First-principles data

| crystal | symmetry | method | calculated least direct gap [eV] | density [g/cm³] | energy above competing phases [meV/atom] | experiment |
|---|---|---|---|---|---|---|
| Na2ZnSi3O8 | P2_1 | HSE06 | 5.86 | 2.97 | -1 | density 2.94 g/cm³ (monoclinic, single crystal) |